Simulation summary

| formula | functional | result |
|---|---|---|
| YF3 (010) covered by Sr (111) | r2SCAN+rVV10 | equilibrium interfacial distance d0 2.29 angstrom |
| P2/c GdTaO4(11-1) on P212121 Rb2S5(001) | r2SCAN+rVV10 | ideal work of separation (W_sep) 0.47 J m-2; minimum interfacial distance 2.86 angstrom; interface dipole 0.78 eV |